DFT results

Crystal & Space group & Case & Theory & Remark & Result \\
\hline
gas-phase dissociative ionization e⁻ + OiPr → iPr⁺ + O + 2 e⁻ & - & parent molecule: isopropoxyl radical & PBE0-D3(BJ)//ωB97X-D3(BJ) & not checked against measurements & thermochemical threshold energy at 0 K 11.26 eV \\
beta-Si3N4 & P63/m, no. 176 & oxygen–carbon complex (O_N–C_Si), charge 0, Cs symmetry, atom: the defect's O, with 2 Si as neighbours & r2SCAN meta-GGA & - & single-atom (Einstein) wavenumber (stiffest axis, with all other atoms held) 889 cm-1; single-atom (Einstein) wavenumber (middle axis, with all other atoms held) 528 cm-1; single-atom (Einstein) wavenumber (softest axis, with all other atoms held) 360 cm-1 \\
(0001) surface of graphite & - & one impact of a neutral 30 eV Ar atom, incident along the normal, aimed at a point 0.1 Å from the highest C atom, on a line that passes 0.10 Å from C at the top and 1.36 Å from C at the top, slab at 0 K, at the moment of the greatest force on the projectile & r2SCAN molecular dynamics & one trajectory, not a mean & force on the projectile 26.8 eV/Å; distance from the projectile to the nearest C atom 1.45 Å; depth of the projectile (below the host's highest atom, negative above it) -1.11 Å; kinetic energy of the projectile 9.41 eV \\
free-standing (110) slab of polar orthorhombic (Pca21) Hf0.5Zr0.5O2 with 8 cation layers & - & Ps along c, interleaved Hf and Zr atomic layers, double-sided H2O adsorption, 2 per side per 37 Å² cell & r2SCAN on r2SCAN+rVV10 geometries & not checked against measurements & energy relative to the bulk monoclinic (P21/c) phase and free H2O at 0 K 78.8 meV per cation; energy of the crystal that it was cut from relative to the bulk monoclinic (P21/c) phase 55.3 meV per cation \\
V_O defect in the interface region of a-Al2O3 on a-InGaZnO4 & - & site with 2 Ga, 1 In and 1 Zn neighbors in amorphous InGaZnO4, 6.6 Å away from interface 2 & r2SCAN meta-GGA & one site in one model; a metastable level in HSE06; the glass itself may hold the carrier; includes a wider rearrangement of the stack; not converged with the cell's size; the same calculation in HSE06 missed its lab check & transition level above valence band of amorphous InGaZnO4 (+1/0) 1.40 eV \\
an isolated pair of neutral Fe and Pd atoms & - & lowest electronic state found, spin-unrestricted & scalar-relativistic r2SCAN & - & net number of unpaired spins (0.3 Å apart) 2; net number of unpaired spins (0.35 Å apart) 2; net number of unpaired spins (0.4 Å apart) 2; net number of unpaired spins (0.45 Å apart) 2; net number of unpaired spins (0.5 Å apart) 2; net number of unpaired spins (0.6 Å apart) 2 \\
the gas-phase reaction Rh(iPr-amd)(C2H4)2 + H2 → RhH(C2H4)2 + HiPr-amd & - & iPr-amd: N,N'-diisopropylacetamidinato & r2SCAN-D4//PBE0-D3(BJ) & not checked against measurements & reaction enthalpy at 298 K 84.7 kJ/mol \\
Mo & Im-3m, no. 229 & free-standing [100] nanowire (d = 0.44 nm), 3 atoms per unit cell, T = 300 K, transport along the wire axis & RPBE on rescaled r2SCAN geometries & not checked against measurements; partly reconstructed from the ideal cut; very sensitive to the Fermi level & ballistic conductance (Fermi level shifted by -0.2 eV) 1.31 G₀; ballistic conductance (Fermi level shifted by -0.1 eV) 1.68 G₀; ballistic conductance (Fermi level shifted by +0.1 eV) 2.07 G₀; ballistic conductance (Fermi level shifted by +0.2 eV) 2.02 G₀ \\
a-In–Ga–Zn–O with cation ratio In:Ga:Zn = 1:1:2 & - & Ga atom (bonded to 4 O; 3.42 Å from the defect) at an O vacancy (charge +2; the missing O was bonded to 2 In and 2 Zn; nearest metals Zn at 2.0 Å, In at 2.4 Å, In at 2.4 Å, Zn at 3.0 Å and Ga at 3.4 Å) & HSE06 on r2SCAN geometries & such values missed their lab check; a learned potential made the glass; includes a lasting rearrangement of the glass & quadrupole coupling C_Q of ⁷¹Ga -12.8 MHz \\
rhombohedral LaAlO3 & R-3c, no. 167 & oxygen divacancy (V_O–V_O), lowest-energy structure taken separately for each charge & HSE06 hybrid DFT & rough, as the host's stress is far from linear; a doubtful electronic state; not checked against measurements & lowest principal value of the elastic dipole (positive if it expands the crystal) (charge +2, Fermi level at the valence band top) -2.9 eV; middle principal value of the elastic dipole (positive if it expands the crystal) (charge +2, Fermi level at the valence band top) 0.7 eV; highest principal value of the elastic dipole (positive if it expands the crystal) (charge +2, Fermi level at the valence band top) 2.3 eV \\
4H-SiC & - & mercury-on-silicon substitution (Hg_Si), lowest-energy structure taken separately for each charge & r2SCAN meta-GGA & not checked against measurements & relaxation volume (charge -1, Fermi level at the valence band top) 11.6 Å³; relaxation volume (charge -1, Fermi level at the conduction band bottom) 11.2 Å³; slope of the formation energy with tensile biaxial strain in the (001) plane (charge -1, Fermi level at the valence band top) -231 meV/%; slope of the formation energy with tensile strain under uniaxial stress along [100] (charge -1, Fermi level at the valence band top, minimum over orientations) -135 meV/%; slope of the formation energy with tensile strain under uniaxial stress along [100] (charge -1, Fermi level at the valence band top, maximum over orientations) -71 meV/% \\
monoclinic HfO2 & P21/c & interstitial O, net spin 0 μB at charge +2 and 1 μB at charge +1 & HSE06 hybrid DFT & - & transition level above valence band (+2/+1) 0.91 eV; transition level below conduction band (+2/+1) 4.81 eV \\
amorphous Al2O3 film on amorphous In3GaZn2O8 & - & model's only O atom bonded to two In, one Al and one Ga in the amorphous In3GaZn2O8 in a stack & PBEsol on HSE06 geometries & atoms' shifts narrowly missed their lab check; one small model of the interface & initial-state O 1s binding-energy shift (relative to the mean line inside the amorphous In3GaZn2O8) -0.06 eV \\
solid Zr(C5H5)2(CH6B)2 (CH6B has SMILES [BH3-]C) & - & molecular crystal, space group Pna21, 4 formula units per primitive cell & rev-vdW-DF2 & - & mean Zr-C bond length 2.522 Å; mean Zr-B bond length 2.591 Å; shortest intermolecular B-H contact 2.67 Å; shortest intermolecular H-H contact 2.12 Å; shortest intermolecular C-H contact 2.75 Å \\
the reaction H2* + F* → HF* + H* on Si/Ti-terminated Ti5Si3(0001) & - & - & optB88-vdW//rev-vdW-DF2 & not checked against measurements; the program warned about an electronic state & reaction energy (each species adsorbed separately) 1.16 eV \\
clean Ru(0001) & - & reaction MoF6 → MoF5* + F* (dissociative adsorption), surface supercell of 1.01 nm² & r2SCAN+rVV10 & - & Bader charge of the reacting Mo atom at the transition state 2.32 e; Bader charge of the reacting F atom at the transition state -0.66 e \\
wurtzite GaN & P63mc & Ge on Ga's site next to a vacancy of Ga, in its lowest form at each charge & HSE06 hybrid DFT & not checked against measurements & relaxation volume (charge -1, Fermi level at the valence band top) 1.4 Å³; relaxation volume (charge -1, Fermi level at the conduction band bottom) -4.7 Å³; slope of the formation energy with tensile biaxial strain in the (001) plane (charge -1, Fermi level at the valence band top) -44 meV/%; slope of the formation energy with tensile strain under uniaxial stress along [100] (charge -1, Fermi level at the valence band top, minimum over orientations) -18 meV/%; slope of the formation energy with tensile strain under uniaxial stress along [100] (charge -1, Fermi level at the valence band top, maximum over orientations) -13 meV/% \\
shorted capacitor of wurtzite Al0.67Sc0.33N (0001) on Ti-ended TiN(111) and under Ru(0001) & - & 8 cation planes thick, ordered alloy with zigzag chains of the rarer cation, rock-salt TiN and hcp Ru strained to fit the film, abrupt single-domain model, polarized toward the top interface & r2SCAN+rVV10 & not checked against measurements; the bottom electrode is strained by up to 5.6% & out-of-plane electric field in the film (negative if it opposes the polarization) 5.4 MV/cm \\
(Y, F) co-substituted perovskite SrHfO3 (1 Y on Hf sites and 1 F on O sites per 8 formula units) & - & lowest-energy configuration found, zero stress, space group P1, pseudocubic axes a ≤ b ≤ c, single-domain response at 0 K and constant strain & GGA-PBEsol & the same calculation in r2SCAN+rVV10 missed its lab check & mean static permittivity 29.0; static permittivity along a 32.4; static permittivity along b 27.1; static permittivity along c 27.5 \\
a-In–Ga–Zn–O with cation ratio In:Ga:Zn = 4:2:3 & - & In atom (with a share of the trapped electrons; neighbours O at 2.12, 2.15, 2.19, 2.36 and 2.42 Å; nearest metal Zn at 2.78 Å; 4.71 Å from the defect) at interstitial H (charge -1; as a hydroxyl; nearest metals Ga at 2.3 Å, Zn at 2.5 Å, Zn at 2.5 Å, Zn at 2.5 Å and Ga at 2.6 Å) & r2SCAN ΔSCF & not checked against measurements; a learned potential made the glass; it may ionize in a larger cell; metals trap two of the electrons, and in HSE06 such forms are almost never as stable as charge +1; without the cell's charged background, about 0.2 eV higher per unit of positive charge & core-level In 3d binding-energy shift (relative to its element's mean in the defect-free film) -0.85 eV \\
fcc Cu(111) / Pd3Si-terminated Fe2P-type Pd2Si(0001) junction & - & bottom-up sequence, lattice matching 7:1 (surface cells), largest strain 1.7%, in-plane rotation of close-packed rows 10° per successive crystal & r2SCAN meta-GGA & an idealized interface & net Bader charge per area of the lower Cu 0.4 e/nm²; net Bader charge per area of the upper Pd2Si -0.4 e/nm² \\
decomposition of surface-bound Al(CH3)I to surface-bound AlI and CH3 on aluminum-terminated Al3Ti(110) & - & - & optB88-vdW//rev-vdW-DF2 & the same calculation in rev-vdW-DF2 missed its lab check; the top lies below the separated reactants or products & activation barrier from the adsorbed reactant 0.46 eV \\
gaseous Re(OH)2⁺ & - & triplet, cation of: dihydroxorhenium & ωB97X-D3(BJ) & a ground state's spin is unsure & Hirshfeld charge on the Re atom 0.81 e; Hirshfeld charge on each hydroxo ligand 0.09 e; Hirshfeld spin population on the Re atom 1.99; Hirshfeld spin population on each hydroxo ligand 0.01 \\
TiF4 adsorbed on the α-cristobalite SiO2 (101) surface (4.9 single silanols nm⁻²) & - & molecular adsorption, coverage 0.61 nm⁻² & ωB97M-V//r2SCAN+rVV10 & the same calculation in r2SCAN+rVV10 missed its lab check & adsorption energy (negative if bound) -1.01 eV \\